We ran r²SCAN on hexagonal Ga2SiO3 (#194) (no spin) and found that its volume per atom is 17.3 Å3/atom.

We ran r²SCAN on tetragonal Sc5Ni2Bi (#140) (no spin) and found that its volume per atom is 20.4 Å3/atom.